With LDA, we obtain for BaHfP2O8 (space group P-3m1) a calculated band gap of 4.35 eV.
Calculations on K3GeSe3 (space group C2/m) (-3.6% biaxial strain in the (010) plane, other dimensions held) with GW (G₀W₀@r²SCAN) yield a calculated band gap of 3.81 eV.